DFT results

| Crystal | Symmetry | Case | Method | Remark | Result |
|---|---|---|---|---|---|
| wurtzite ZnO | P63mc | Cu on Zn's site next to N on O's site, charge +3, spin 1/2, about Cs symmetry, nucleus: Cu with 2 O at 1.81 Å and 1 N at 1.88 Å, part of the defect, 1.88 Å from the atom with the most spin | r²SCAN on HSE06 geometries | may be spin-contaminated | atomic spin population (Voronoi partitioning) -0.168 electrons |
| reaction Ti(CH3)(NH2)Cp2* → Ti(NH2)Cp2* + CH3* on N/Ti-terminated TiN(100) | - | - | harmonic transition-state theory on RPBE//rev-vdW-DF2 | only an estimate, as no saddle converged | log10 of the rate constant of the forward reaction in s⁻¹ at 200 °C 8.3; log10 of the rate constant of the forward reaction in s⁻¹ at 300 °C 9.1; log10 of the rate constant of the forward reaction in s⁻¹ at 400 °C 9.7; log10 of the reverse rate coefficient in s⁻¹ per surface site at 300 °C, for unit coverages of the reacting species 10.3 |
| partially F-terminated AlN(0001) (three F to every four top Al atoms) | - | surface F atom (bonded to 2 Al; 0.5 Å below the adsorbate-free surface's top heavy atom) beside reacted CF2 (split into C (on Al and N) and 2 × F (on Al)), adsorption density 1.00 nm⁻² | r²SCAN ΔSCF on r²SCAN+rVV10 geometries | its lab check passed, but had no case like this; the slab has an unscreened polarization field; the slab's own field lowers the top's lines by roughly 0.55 eV against the substrate's; other products may be lower | EB(F 1s) (adsorbate-free surface E_vac = 0, calibrated to one experimental line) 692.21 eV |
| Ir(111)-(2×2) with 0.25 ML of O in fcc sites | - | C atom (bonded to 3 H and Si) of intact adsorbed SiMeCl3, adsorption density 0.98 nm⁻² | r²SCAN ΔSCF on r²SCAN+rVV10 geometries | its lab check passed, but had no case like this; at best metastable, as a reacted form is lower | C 1s binding energy (referenced to the Fermi level, calibrated to one measured line) 284.34 eV |
| Zn-substituted wurtzite MgO (2 Zn replacing Mg, 16 formula units) | - | one quasi-random structure, cell and atomic positions fully optimized | DFT-LDA | not checked against measurements; the wurtzite cell's phonons weren't tested | energy relative to the rock-salt phase 134.6 meV per formula unit |
| a-In-Zn-O (cation ratio In:Zn = 2:1) | - | 48 In atoms, quenched, defect-free, sample ID 5 | HSE06 on r²SCAN geometries | such values missed their lab check, which had only other elements; a learned potential made the glass | all-site mean magnitude of C_Q (e²qQ/h) for ¹¹⁵In 198 MHz; ¹¹⁵In QCC C_Q (mean magnitude over the 21 atoms with an oxygen coordination number of 5) 214 MHz; ¹¹⁵In QCC C_Q (mean magnitude over the 26 atoms with an oxygen coordination number of 6) 176 MHz |
| ZB indium phosphide | - | P_{In}–Mg_{In} pair, defect charge of +1 | DFT (r2SCAN) | - | Bader charge of one P atom 4.1 Å from the defect center -0.55 e; Bader charge of one P atom 4.3 Å from the defect center -1.05 e; Bader charge of one In atom 4.6 Å from the defect center 0.82 e; 3-atom average of the In net atomic charge (Bader) at 5.5 Å from the defect center 0.82 e |
| N-vacancy–2H complex near the interface of an Al2O3 overlayer on Al0.25Ga0.75N(0001) | - | distance from interface 1 1.5 Å, within Al0.25Ga0.75N, (0001) Ga-face in contact with Al2O3 | DFT (r2SCAN) | one site in one model; the defect moves or rebonds away from this site; includes a wider rearrangement of the stack; a lower state of another sort isn't counted; an unsure charge correction; the passivant doesn't stay bonded at the defect; its depth differs with its charge; not checked against measurements | energy released on binding 2 free H atoms, EF = E_VBM of Al0.25Ga0.75N 6.05 eV |
| single Ni-for-Ta substitution 0.6 Å deep in the N-terminated ε-TaN(10-11) slab | - | - | rev-vdW-DF2 | - | Ni z-coordinate relative to the top atoms of the clean slab (positive towards vacuum) -0.85 Å; off-centre displacement of the nickel atom 0.63 Å; distance between Ni and the closest N atom 1.92 Å; distance between Ni and the closest Ta atom 2.54 Å; atoms-in-molecules (AIM) charge of nickel 0.23 e; max. host atom displacement 0.20 Å |
| monoclinic hafnium oxide | P21/c, no. 14 | W_{Hf}–Sc_{Hf} pair, charge +2, spin 1/2, about C1 symmetry, nucleus: O with 1 W at 1.98 Å, 1 Hf at 2.10 Å and 1 Sc at 2.10 Å, 2.75 Å from the atom with the most spin | hybrid DFT (HSE06) | - | PAW-sphere p spin population of the atom 0.022 electrons |
| a shorted capacitor of wurtzite Al0.67Sc0.33N (0001) between Pt(111) electrodes | - | 8 cation planes thick, ordered alloy with zigzag chains of the rarer cation, fcc Pt strained to fit the film, abrupt single-domain model, polarized from bottom to top, with one N moved from the film's outermost layer into the electrode at the bottom interface, one per 55 Å², neutral cell | r²SCAN+rVV10 | not checked against measurements; an electrode reconstructed | shortest vacancy–Sc distance after geometry optimization 2.19 Å; shortest vacancy–Pt distance after geometry optimization 1.29 Å; shortest vacancy–N distance after geometry optimization 2.93 Å; shortest vacancy–Al distance after geometry optimization 1.85 Å; nearest Pt distance from the moved N, relaxed geometry 1.94 Å |
| splitting of surface-bound Si3H8 into surface-bound SiH3SiHSiH3 and H on the Co/Si-terminated (100) face of CoSi already carrying 3.4 CH2CHCH2 adsorbates per square nanometer | - | in-plane cell area 1.17 nm² | optB88-vdW//rev-vdW-DF2 | the same calculation in rev-vdW-DF2 missed its lab check on clean surfaces' barriers; the layer rearranges into a higher form than its reference, and a lower one may exist | activation energy of the reverse reaction from the separately adsorbed products 0.28 eV; transition-state energy relative to the gas-phase reactant -0.98 eV |